First-principles data

## Mg2Rh3In (Cmmm), (100) surface, 11.0 Å film
r2SCAN results
work function: 4.38 eV